According to HSE, Mg/W co-substituted Pca2₁ ZrO2 (Mg on 3.12% of cation sites, W on 3.12% of cation sites) (fully relaxed, single Zr30MgWO64 SQS) (remark: not checked against measurements) has a Hill bulk modulus, BH of 185 GPa and a Hill shear modulus, GH of 102 GPa.

At the rev-vdW-DF2 level, the reaction Co(EtCp)2* + H* → Co(EtCp)* + EtCpH* on Si-terminated CoSi2(111) (EtCpH: 1-ethylcyclopentadiene) (remark: this method puts whole depositions too far uphill) shows a reaction energy E_rxn, non-interacting separate adsorbates of -1.40 eV.

According to PBEsol on rescaled r²SCAN geometries, a free-standing 0.95 nm thick (111) film of Au in Fm-3m, No. 225 (thickness of 4 atomic planes) (remark: not checked against measurements) has an energy per atom relative to the bulk crystal at 0 K of 0.223 eV/atom and an energy relative to bulk, normalised to the nominal surface area (T = 0 K) of 0.99 J/m^2.

According to GGA-PBEsol, P21/c HfO2 (lattice-matched to the polar phase's (001) plane under -2% biaxial strain, in its own preferred orientation by energy) (remark: not checked against measurements) has a shortest pseudocubic lattice parameter of 4.917 Å, a bpc (apc ≤ bpc ≤ cpc) of 5.124 Å and a long-axis lattice parameter of the pseudocubic cell of 5.345 Å.

At the DD-PBE0 level, fluorine substituting for oxygen in amorphous indium zinc oxide with In:Zn = 1:2 (remark: a learned potential made the glass; not checked against measurements; some sites trap no further electrons; some of its traps are shallow in r2SCAN, and may ionise in a larger cell) shows a standard deviation of the (+1/-1) charge transition level over sites of 0.41 eV.

At the PBE0-D3(BJ)//ωB97X-D3(BJ) level, the gas-phase dissociative ionization e⁻ + GaMeBr → GaMe + Br⁺ + 2 e⁻ (remark: not checked against measurements) shows a thermodynamic threshold energy at 0 K of 14.24 eV.

At the ωB97M-V/SMD//B3LYP-D4 with 12 explicit outer waters and a learned potential's vibrations level, the aqueous conversion of [Pd(SO4)(H2O)3] (square planar, singlet, ligand bound by 1 sulfuryl O) to [Pd(SO4)(H2O)2] (square planar, singlet, ligand bound by 2 sulfuryl O) (balanced by liquid water; ligand, in any protonation state: sulfate) (remark: not checked against measurements; unsure by about 10 kJ/mol) shows a standard free energy change ΔG° at 25 °C of 37.0 kJ mol⁻¹.

According to r²SCAN+rVV10, wurtzite AlN with B on 2.08% of the cation sites (stress-free, one quasi-random Al47BN48 cell, single domain) (remark: not checked against measurements) has an elastic stiffness C11 of 412 GPa, an elastic stiffness C12 of 141 GPa, an elastic stiffness C13 of 108 GPa, an elastic stiffness C33 of 388 GPa and an elastic stiffness C44 of 124 GPa.

At the r²SCAN level, a Ga atom (bonded to 4 O; 3.87 Å from the defect) at interstitial H (charge -1; as H on metal; nearest metals In at 1.7 Å, In at 3.1 Å, In at 3.2 Å, Ga at 3.4 Å and Ga at 3.5 Å) in amorphous In-Ga-Zn oxide (In:Ga:Zn = 2:2:1) (remark: not checked against measurements; a learned potential made the glass; usually not the lowest form at this charge; includes a lasting rearrangement of the glass; without the cell's charged background, about 0.2 eV higher per unit of positive charge; with the core hole its sign may differ) shows a Ga 1s binding energy shift without final-state effects, relative to the Ga average in the defect-free film of 0.03 eV and a Ga 1s binding energy shift without final-state effects, relative to the same atom in the absence of the defect of 0.02 eV.

At the B3LYP-D4/C-PCM with no outer waters level, the [PtCl3(OH)(H2O)2] species in an aqueous medium (six-coordinate octahedral, total spin 0) shows a shortest platinum–chlorine bond length of 2.297 Å, a d_max(Pt–Cl) of 2.354 Å, a d(Pt–OH) of 1.963 Å, a r_min(Pt–O_water) of 2.112 Å and a longest Pt–water bond distance of 2.118 Å.

At the r²SCAN+rVV10 level, wurtzite AlN with Ca on 12.5% of the cation sites and Ti on 12.5% of the cation sites (stress-free, one quasi-random Al36Ca6Ti6N48 cell) shows a cell volume divided by the number of cation sites of 22.67 Å3, a ratio of the c to the a lattice parameter of 1.568 and an internal parameter u averaged over the cell of 0.3874.

At the LAK on r²SCAN geometries level, an In atom (bonded to 5 O at 2.00 to 2.24 Å) in amorphous In-Ga-Zn oxide (In:Ga:Zn = 10:1:1) (defect-free, quenched sample 1) (remark: such values missed their lab check, which had only other elements; a learned potential made the glass) shows a ¹¹⁵In quadrupolar coupling constant C_Q of 203 MHz.